Computed values

We ran r2SCAN+rVV10 on Ge2SbTe2Se (space group Pm, no. 6) and found that its average distance between Se and its 2 nearest neighbours is 2.527 Å and its average distance between Te and its 2 nearest neighbours is 2.755 Å.
When a Ta dopant on a Sc site in ScNi2Al2 (space group P4/nmm, no. 129) (1 out of 8) is calculated with r2SCAN+SOC, the density of electronic states g(E) within roughly 0.4 eV on either side of the Fermi level is 0.629 states/eV per atom.
When a neutral Mg vacancy (site 3 of 3) in CaMg6Cu6 (space group C2/m, no. 12) (periodic cell with 26 atoms) is calculated with r²SCAN, the average nearest-neighbor outward relaxation at the defect site is -0.053 Å and the max. displacement of host atoms is 0.451 Å.
We ran r2SCAN+D4 on a neutral Bi vacancy in bismuth sulfobromide (BiSBr) (space group P21/m, no. 11) (24-atom host supercell, chemical potentials taken from the elemental phases) and found that its E_f is 3.30 eV.
We ran r²SCAN on a nanosheet of MnRhCl6 (space group C2, no. 5) (2 ML) and found that its conduction band minimum below the vacuum level is 6.52 eV.
When a (110) surface slab of ZrPd2In (thickness ~7 Å, Al replacing the outermost In atoms) is calculated with TASK, the E_vac − E_F is 3.86 eV.
We ran PBEsol on a Cu dopant on a Ni site in FeNiAl2 (space group P4/mmm, no. 123) (1 out of 8) and found that its substitutional energy is 0.78 eV.
When Co substituting for Pt in fluorite-type PtAl2 (space group Fm-3m) (1 in 8) is calculated with r²SCAN, the lattice parameter along the a axis is 5.866 Å, the average of the 8 shortest interatomic distances from the doping site is 2.428 Å and the per-atom volume change ΔV/V_0 is -1.757 %.
We ran r2SCAN+D3(BJ)-ATM on copper(II) hexafluorozirconate (CuZrF6) (space group C2/m, no. 12) and found that its magnetic moment per atom is 0.12 μB per atom.
When BeZnS2 (space group Pna21, no. 33) is calculated with SCAN+rVV10 (remark: doubtful: it includes the strain energy of another functional's geometry), the enthalpy of formation is -1.13 eV atom⁻¹.
When the (010) facet of AgCuNiSn (space group P21/m, no. 11) (8.6 Å thick film) is calculated with PBEsol, the γ_surf is 1.11 J m⁻².
We ran r²SCAN on a neutral As vacancy (next to 4 Al) in ordered In0.25Al0.75P0.5As0.5 (space group P3m1, no. 156) (periodic cell with 32 atoms) and found that its average nearest-neighbor outward relaxation at the defect site is -0.165 Å and its max. displacement of host atoms is 0.453 Å.
We ran rMS-RPBEl on a Re dopant on a W site in LuWO4 (space group P2/c, no. 13) (1 out of 4) and found that its density of electronic states g(E) within roughly 0.4 eV on either side of the Fermi level is 0.214 states/eV per atom, its spin polarization near the Fermi level is -52.86 %, its total magnetization of the cell is 1 μB and its maximum spin magnetic moment on a single atom is 2.203 μB.
We ran r2SCAN+SOC on the (110) facet of B2 LiTl (12.1 Å thick film) and found that its calculated bandgap is 0.00 eV.
We ran HISS on the (11-20) facet of Au6AgSn8 (space group R-3, no. 148) (8.1 Å thick film) and found that its calculated bandgap is 0.00 eV.
We ran r2SCAN+SOC on LaCu2Au (space group Cmcm, no. 63) and found that its enthalpy of formation is -0.35 eV atom⁻¹.